DFT results

Calculations on Sc substituting for Hf in HfCo4Ga3 (P4/mmm) (1 in 4) with r2SCAN yield a lattice constant a of 4.054 Å, a lattice constant c of 6.006 Å, a mean distance from the doped site to its 14 nearest neighbours of 2.720 Å and a change in volume per atom of -0.280 %.
Calculations on a neutral Se vacancy (site 1 of 5) in Ga7AlSe5S3 (P3m1) (48-atom cell, from the pure elements) with PET-OMat-S+D3(BJ) (machine-learned potential) yield a formation energy of 3.18 eV.
With MACE-MPA-0 (machine-learned potential), we obtain for the (110) face of Mg₃Pd₂In (P4/mmm, tetragonal) (slab thickness = 4.4 Å) a surface energy of 0.84 J/m2.
Calculations on the (100) surface of In5P2As3 (C2) (19.0 Å film) with HSE06 yield an electron affinity of 3.61 eV.
Calculations on the (0001) face of PdCu₃Ga₃ (P6₃/m, hexagonal) (slab thickness = 10.4 Å) with r2SCAN yield a mean distance to the nearest neighbour of 2.565 Å, a distance between the film's outermost nuclei of 8.755 Å and a shortest distance between two atoms of 2.523 Å.
Calculations on MgTiIrPt (I4̄m2, tetragonal) with PBEsol+DMFT yield a largest lasting moment of a d shell in the paramagnet of 0.081 μB, a largest instantaneous moment of a d shell of 1.563 μB and a mass enhancement of the quasiparticles of 1.077.
Calculations on the (010) face of InGa₂BAs₄ (Cm, monoclinic) (slab thickness = 9.8 Å) with mBEEF yield a computed band gap of 0.95 eV.
Calculations on the (100) face of CuGaAl (P4/nmm, tetragonal) (slab thickness = 4.1 Å) with r2SCAN (remark: doubtful) yield a density of states within about 0.2 eV of the Fermi level of 0.356 states/eV per atom.
With HISS, we obtain for the (110) face of CrRu₂Zn (P4/mmm, tetragonal) (slab thickness = 4.1 Å) (remark: doubtful: it includes the strain energy of another functional's geometry) a surface energy of 2.72 J/m2.
With LDA, we obtain for a neutral N vacancy (site 4 of 8) in ScGa5Al2N8 (Cm) (32-atom cell, from the pure elements) (remark: doubtful: it includes the strain energy of another functional's geometry) a formation energy of 5.01 eV.
Calculations on a neutral gallium-on-phosphorus antisite (site 6 of 8) in In₄Ga₃AlP₈ (Pm, monoclinic) (32-atom supercell, referenced to the pure elements) with PBEsol (remark: doubtful) yield a formation energy of 2.50 eV.
With mBEEF, we obtain for the (110) face of Y₃ScAg₂ (P4/mmm, tetragonal) (slab thickness = 5.0 Å) (remark: doubtful: it includes the strain energy of another functional's geometry) a surface energy of 0.90 J/m2.
Calculations on the (010) surface of Y6As5Bi (C2/m) (18.6 Å film) with r²SCAN+SOC (remark: doubtful: it includes the strain energy of another functional's geometry) yield a surface energy of 1.53 J/m2.
With PBEsol, we obtain for a slab cut parallel to the (101) plane of TaAu (parent-cubic {111} orientation, thickness of about 12 Å, with replacement of the outermost tantalum by vanadium) a density of states within about 0.2 eV of the Fermi level of 1.082 states/eV per atom, a spin polarisation near the Fermi level of 15.59 % and a largest spin moment on one atom of 1.982 μB.
Calculations on the (110) face of IrGe₂ (Fm3̄m, cubic) (slab thickness = 4.2 Å) with PET-OMAD-S (machine-learned potential) yield a surface energy of 1.10 J/m2.
With r²SCAN+D3(BJ), we obtain for Ta₉As₂Te₁₆ (P1, triclinic) (mid pair) a shortest distance between the two As atoms of 3.556 Å.
With optB88-vdW, we obtain for gallium incorporated on the indium sublattice (site 2 of 2) in Mg₁₂RhIn₃ (P4/mmm, tetragonal) (1-in-6 replacement) a density of states within about 0.4 eV of the Fermi level of 0.436 states/eV per atom.
Calculations on Ni substituting for Cu in Pd2CuAs (Fm-3m) (1 in 8) with r2SCAN yield a lattice constant a of 6.120 Å, a mean distance from the doped site to its 8 nearest neighbours of 2.641 Å and a change in volume per atom of -0.262 %.
Calculations on nickel incorporated on the platinum sublattice in Ir₃Pt (C2/m, monoclinic) (1-in-9 replacement) with MACE-MPA-0 (machine-learned potential) yield a substitution energy of -0.24 eV.
With HSE06, we obtain for the (110) surface of Bi2SeO6 (Ccce) (5.3 Å film) a computed smallest direct gap of 4.421 eV.
Calculations on Zn substituting for Cu in BaCu2Al3 (Cmcm) (1 in 8) with r²SCAN+rVV10 yield a density of states within about 0.4 eV of the Fermi level of 0.247 states/eV per atom.
With HSE03, we obtain for the (110) surface of MnRhNiGa (F-43m) (8.3 Å film) a work function of 4.55 eV.
With PBEsol, we obtain for CaZnO₂ (P3₁21, trigonal) an electron effective mass of 0.38 m_e.
With r2SCAN, we obtain for a (110) film of BaVS3 (about 11 Å thick) (remark: doubtful) a work function of 3.59 eV.
With LDA+U, we obtain for O substituting for N (5-fold site) in Ca3MnN3 (Cmcm) (1 in 12) a net spin moment of the cell of 1 μB and a largest spin moment on one atom of 2.999 μB.
Calculations on CdNbVO6 (Amm2) with PBEsol (remark: doubtful) yield a hole mass (harmonic mean over directions) of 1.978 m_e.
When undoped Tl6SI4 (P4/mnc) is measured, the band gap is 2.1 eV. With HSE06, we obtain for a neutral vacancy on the iodine sublattice in Tl₆SI₄ (P4/mnc, tetragonal) (supercell size: 44 atoms) (remark: doubtful: a missing or small moment may come from starting with too little spin, or none) a computed widest gap near the Fermi level of 1.945 eV and a computed gap between filled and empty levels of 0.000 eV.
With HISS, we obtain for the (101̄0) face of Y₂ZrZn₃ (P3̄m1, trigonal) (slab thickness = 8.4 Å) a work function of 3.12 eV.
With HSE12, we obtain for gold incorporated on the palladium sublattice (site 2 of 4) in Pd₉Cu₂Bi (P4/mmm, tetragonal) (1-in-18 replacement) a density of states within about 0.4 eV of the Fermi level of 0.404 states/eV per atom.
With r²SCAN+SOC, we obtain for rhenium incorporated on the silicon sublattice in Co₃Si (P6₃/mmc, hexagonal) (1-in-6 replacement) a density of states within about 0.4 eV of the Fermi level of 1.078 states/eV per atom.
Calculations on chromium incorporated on the copper sublattice (4-fold site) in alpha-copper(II) orthovanadate (P1̄, triclinic) (1-in-6 replacement) with PBEsol (remark: doubtful: the moment doesn't fit the electron count, so bands are partly filled on this k-mesh) yield a density of states within about 0.4 eV of the Fermi level of 0.383 states/eV per atom, a spin polarisation near the Fermi level of 28.47 %, a net spin moment of the cell of 3.71 μB and a largest spin moment on one atom of 2.341 μB.
With r2SCAN, we obtain for InAlBSb₃ (Imm2, orthorhombic) a bulk modulus of 60 GPa.